First-principles data

ωB97X-D3(BJ) gives the transition state of the gas-phase abstraction Ni(tmeda)Cl2 + Cl → Ni(CH3N(CH3)CH2CHN(CH3)CH3)Cl2 + HCl (doublet path; tmeda: tetramethylethylenediamine) (remark: spin-contaminated) a r_C–H (breaking bond) of 1.37 Å, a Mayer bond index of the breaking C···H bond of 0.42, a d(Cl–H) of the forming bond of 1.49 Å and a Cl–H Mayer bond order (forming bond) of 0.61.
ωB97X-D3(BJ) gives the reactant complex of the gas-phase abstraction Nb(CH3)3Cl2 + Cl → Nb(CH2)(CH3)2Cl2 + HCl (doublet) a C–H distance (bond broken in the reaction) of 1.10 Å, a Mayer bond order of the C–H bond broken in the reaction of 0.92, a Cl-H bond distance (bond that forms during the reaction) of 2.81 Å and a Mayer bond order of the Cl–H bond formed in the reaction of 0.00.
ωB97X-D3(BJ) gives the transition state of the gas-phase abstraction Ir(EtCp)(CO)2 + O → Ir(cyclo[C(CH2CH2)CHCHCHCH])(CO)2 + OH (triplet path) a r_C–H (breaking bond) of 1.34 Å, a Mayer bond index of the breaking C···H bond of 0.51, a d(O–H) of the forming bond of 1.16 Å and an O–H Mayer bond order (forming bond) of 0.55.
ωB97X-D3(BJ) predicts that an intermediate of the gas-phase reaction MoH2Cp2 + Si(OCH3)(OSiH3)3 → MoH(OSi(OSiH3)3)Cp2 + CH4 (singlet, whose only reacting bonds are the old Mo-H and the new C-H; second reactant: a molecular model of a methoxy group; surface modeled: silica) has a C-H bond distance (bond that forms during the reaction) of 1.14 Å and a Mayer bond order of the C–H bond formed in the reaction of 0.75.
ωB97X-D3(BJ) predicts that the transition state of the gas-phase abstraction Ti(CH3)2Cp2 + H → Ti(CH2)(CH3)Cp2 + H2 (doublet path) has a r_C–H (breaking bond) of 1.32 Å, a Mayer bond index of the breaking C···H bond of 0.50, a H···H distance (forming bond) of 0.96 Å and a MBO(H–H) for the bond being formed of 0.44.
ωB97X-D3(BJ) gives the vapor-phase abstraction reaction of (ethylbenzene)(1,3-butadiene)ruthenium with NH2 to Ru(cyclo[C(CH2CH2)CHCHCHCHCH])(CH2CHCHCH2) + NH3 (PhEt: ethylbenzene) a d(C-H) for the reacting bond of reactant 1 of 1.10 Å, a Mayer bond order of the first reactant's reacting carbon–hydrogen bond of 0.97, an atomic charge of Ru in the first reactant from Hirshfeld population analysis of 0.32 e and a reaction-centre C charge in the first reactant by Hirshfeld partitioning of -0.12 e.